Computed values

## ordered Na0.5Li0.5VO3 in #15, +2% biaxial strain in the (001) plane
HSE results
calculated bandgap energy: 4.64 eV

## Al6P2AsSb3 in #25
PBE+D4 results
me*: 0.27 m_0